Simulation summary

rhombohedral lanthanum lutetium oxide (LaLuO$_{2}$) (#166)
functional: r2SCAN
reflectance (450 nm): 49 %
reflectance (550 nm): 70 %
reflectance (633 nm): 73 %
reflectance (650 nm): 73 %

Sr2Pt2Ge (Fdd2)
functional: r2SCAN
reflectance (450 nm): 45 %
reflectance (550 nm): 48 %
reflectance (633 nm): 55 %
reflectance (650 nm): 56 %